DFT results

Calculations on a free-standing (001) film of 10 cation layers cut from rutile (P42/mnm) TiO2 (2×2 cell, with 2 × (3 O replaced by 2 N) on each face per 84 Å² cell) with r2SCAN+rVV10 (remark: not checked against measurements) yield a surface stress along the cell's 9.17 Å edge (positive if tensile) of -0.08 N/m, a surface stress perpendicular to the cell's 9.17 Å edge (positive if tensile) of 1.84 N/m and a magnitude of the shear surface stress along the cell's 9.17 Å edge of 0.92 N/m.
With rev-vdW-DF2, we obtain for an ordered monolayer of the alkyne C20H38 (R-C≡CH → RCC* + ½ H2, R = octadecyl) on bare Ir(111) (4.49 molecules per nm², 2 per cell) (remark: not checked against measurements; a thicker slab probably binds a little more strongly) a reaction energy per molecule (from the uncoated surface and the gas, negative if favourable) of -3.08 eV and a reaction energy per area (from the uncoated surface and the gas, negative if favourable) of -13.8 eV/nm².
With r2SCAN meta-GGA, we obtain for an O atom (bonded to 1 In, 1 Ga and 1 Zn; to 1 In, 1 Ga and 2 Zn without the defect; 3.91 Å from the defect) at interstitial H (charge +1; as a hydroxyl; nearest metals Ga at 2.3 Å, Ga at 2.6 Å, In at 2.7 Å, Zn at 3.2 Å and In at 3.2 Å) in a-InGaZnO (In:Ga:Zn = 4:1:1) (remark: such values missed their lab check; a learned potential made the glass) a quadrupole coupling C_Q of ¹⁷O of -2.88 MHz and a field-gradient asymmetry η of 0.81.
Calculations on Ti on Hf's site next to interstitial N in monoclinic HfO2 (space group P21/c) (net spin 0 μB at charge +1 and 1 μB at charge 0, in a metastable form at charge 0) with DD-r2SCAN (remark: one charge is never the lowest (negative U); such values missed their lab check) yield a vertical emission energy if radiative (electron capture at charge +1) of 1.70 eV and a vertical photoionization energy (electron release from charge 0) of 3.68 eV.
Calculations on the reaction O-Pd(acac)* + HCOOH → O-Pd(O2CH)* + Hacac (co-reactant's ligand exchange; following O-H* + Pd(acac)2 → O-Pd(acac)* + Hacac; the grafted Pd is bonded to one O and one OH of the surface) on α-cristobalite SiO2(101) with a single-silanol density of 4.9 nm⁻² (A_cell = 1.63 nm²) with transition-state theory on HSE06-D3(BJ)//r2SCAN+rVV10 (remark: r2SCAN+rVV10 missed its lab check on barriers; the products lie above the transition state) yield a log10 of the rate constant of crossing the barrier in s⁻¹ (from the adsorbed state, 300 °C) of 1.3 and a log10 of the rate constant of crossing the barrier in s⁻¹ (from the adsorbed state, 400 °C) of 3.0.
With r2SCAN+rVV10, we obtain for zb-Zn0.67Mg0.33O:Sr with Sr on 16.7% of cation sites (cell and ions relaxed to zero stress, single Zn24Mg16Sr8O48 SQS cell) (remark: not checked against measurements) a lattice constant a of 4.680 Å.
Calculations on interstitial Mo in Al7BN8 (space group Cm) (an ordered alloy) with r2SCAN with HSE06 band edges (remark: a lower state may be missing; less sure for a partly filled d or f shell; the carriers may be the host's own; a charge may not be stable; the host's gap may be too narrow) yield a transition level above valence band (-1/-2) of 4.70 eV and a transition level below conduction band (-1/-2) of 0.39 eV.
With HSE06 hybrid DFT, we obtain for Cr on Ga's site in zinc-blende GaP (space group F-43m) (charge 0, spin 3/2, about C3v symmetry, nucleus: P with 4 Ga at 2.36 to 2.37 Å, 5.93 Å from the atom with the most spin, mean of 6 alike) a net spin on the atom (in its Voronoi cell) of -0.012 electrons, a net s spin on the atom (in its PAW sphere) of -0.001 electrons and a net p spin on the atom (in its PAW sphere) of -0.008 electrons.